{"formula": "ZB GaAs", "case": "O–Si defect pair (O(As)–Si(Ga)), charge +1, spin 1/2, about C1 symmetry, nucleus: Si with 1 O at 1.62 Å and 3 As at 2.38 to 2.48 Å, part of the defect, 3.96 Å from the atom with the most spin", "xc": "r²SCAN on HSE06 geometries", "remark": "this charge is never the stable one; rough, as it's sensitive to the k-mesh; the isotropic part lacks core polarization", "isotropic part of the ²⁹Si hyperfine tensor [MHz]": -1.65, "silicon-29 dipolar hyperfine coupling constant (A∥ − A_iso)/2 [MHz]": -1.77}
{"formula": "diamond cubic Si", "sg": "#227", "case": "Bi–vacancy pair (E center) (Bi(Si)–V(Si)), charge +1, spin 1, about Cs symmetry, nucleus: Si with 4 Si at 2.35 to 2.36 Å, 5.89 Å from the atom with the most spin, mean of 2 alike", "xc": "r²SCAN on HSE06 geometries", "remark": "the ground state is unsure; the isotropic part lacks core polarization", "isotropic part of the ²⁹Si hyperfine tensor [MHz]": -5.77, "silicon-29 dipolar hyperfine coupling constant (A∥ − A_iso)/2 [MHz]": -0.90}
{"formula": "4H-SiC", "sg": "P63mc", "case": "Hg on Si's site, 4H polytype, charge +1, spin 3/2, on the hexagonal site of Si, about C3v symmetry, nucleus: Si with 4 C at 1.86 to 1.89 Å, 1.86 Å from the atom with the most spin, mean of 6 alike", "xc": "DD-PBE0 on HSE06 geometries", "remark": "the isotropic part lacks core polarization", "isotropic part of the ²⁹Si hyperfine tensor [MHz]": 6.45, "silicon-29 dipolar hyperfine coupling constant (A∥ − A_iso)/2 [MHz]": -0.38}
{"formula": "β-Si₃N₄", "case": "C–Ge defect pair (C(Si)–Ge(Si)), charge -1, spin 1/2, about C1 symmetry, nucleus: Si with 4 N at 1.72 to 1.75 Å, 2.75 Å from the atom with the most spin", "xc": "DD-PBE0 on HSE06 geometries", "remark": "the isotropic part lacks core polarization", "isotropic part of the ²⁹Si hyperfine tensor [MHz]": -45.3, "silicon-29 dipolar hyperfine coupling constant (A∥ − A_iso)/2 [MHz]": -2.23}
{"formula": "α-quartz SiO₂", "case": "F–Zr defect pair (F(O)–Zr(Si)), charge 0, spin 1/2, about C1 symmetry, nucleus: Si with 4 O at 1.61 to 1.62 Å, 4.83 Å from the atom with the most spin", "xc": "PBEsol on HSE06 geometries", "remark": "this charge is never the stable one; the isotropic part lacks core polarization", "isotropic part of the ²⁹Si hyperfine tensor [MHz]": -47.1, "silicon-29 dipolar hyperfine coupling constant (A∥ − A_iso)/2 [MHz]": -2.00}
{"formula": "hafnon (HfSiO₄)", "case": "La dopant on a Hf site (La(Hf)), charge +1, spin 1, about C1 symmetry, nucleus: Si with 4 O at 1.60 to 1.65 Å, 1.65 Å from the atom with the most spin, mean of 2 alike", "xc": "DD-PBE0 on HSE06 geometries", "remark": "the defect's images may have set the spin's place; the isotropic part lacks core polarization", "isotropic part of the ²⁹Si hyperfine tensor [MHz]": 12.7, "silicon-29 dipolar hyperfine coupling constant (A∥ − A_iso)/2 [MHz]": -0.46}
{"formula": "zinc-blende Si₀.₅Ge₀.₅", "case": "Sn–vacancy defect pair (Sn(Ge)–V(Si)), an ordered alloy, charge -1, spin 1/2, about Cs symmetry, nucleus: Si with 3 Ge at 2.39 to 2.45 Å and 1 Sn at 2.73 Å, 4.25 Å from the atom with the most spin", "xc": "PBEsol on HSE06 geometries", "remark": "sensitive to the k-mesh; rough, as it's sensitive to the k-mesh; the isotropic part lacks core polarization", "isotropic part of the ²⁹Si hyperfine tensor [MHz]": 12.5, "silicon-29 dipolar hyperfine coupling constant (A∥ − A_iso)/2 [MHz]": 1.21}
{"formula": "hexagonal La2O3", "sg": "P-3m1", "case": "Si on La's site, charge 0, spin 1/2, about Cs symmetry, nucleus: Si with 4 O at 1.65 to 1.68 Å, part of the defect, 3.95 Å from the atom with the most spin", "xc": "hybrid DFT (HSE06)", "remark": "this charge is never the stable one; probably depends on the cell's size; the isotropic part lacks core polarization", "isotropic part of the ²⁹Si hyperfine tensor [MHz]": -16.7, "silicon-29 dipolar hyperfine coupling constant (A∥ − A_iso)/2 [MHz]": -0.36}
{"formula": "θ-Al₂O₃", "case": "Ga–Si defect pair (Ga(Al)–Si(Al)), charge 0, spin 1/2, on the Al site with 4 O at a mean 1.77 Å and the Al site with 4 O at a mean 1.77 Å, about C1 symmetry, nucleus: Si with 4 O at 1.66 to 1.72 Å, part of the defect and with the most spin", "xc": "hybrid DFT (HSE06)", "remark": "this charge is never the stable one; the isotropic part lacks core polarization", "isotropic part of the ²⁹Si hyperfine tensor [MHz]": -346, "silicon-29 dipolar hyperfine coupling constant (A∥ − A_iso)/2 [MHz]": -23.7}
{"formula": "HfO₂", "sg": "#29", "case": "C–Si defect pair (C(O)–Si(Hf)), charge +1, spin 1/2, on the O site with 4 Hf at a mean 2.18 Å, about C1 symmetry, nucleus: Si with 3 O at 1.66 to 1.68 Å and 1 C at 1.85 Å, part of the defect, 1.85 Å from the atom with the most spin", "xc": "hybrid DFT (HSE06)", "remark": "the electron may be partly the host's own; the isotropic part lacks core polarization", "isotropic part of the ²⁹Si hyperfine tensor [MHz]": 36.4, "silicon-29 dipolar hyperfine coupling constant (A∥ − A_iso)/2 [MHz]": -2.86}
{"formula": "zircon-type ZrSiO₄", "case": "Al–Y defect pair (Al(Si)–Y(Zr)), charge -1, spin 1/2, about Cs symmetry, nucleus: Si with 4 O at 1.62 to 1.63 Å, 3.41 Å from the atom with the most spin", "xc": "r²SCAN on HSE06 geometries", "remark": "the isotropic part lacks core polarization", "isotropic part of the ²⁹Si hyperfine tensor [MHz]": 1.72, "silicon-29 dipolar hyperfine coupling constant (A∥ − A_iso)/2 [MHz]": -0.26}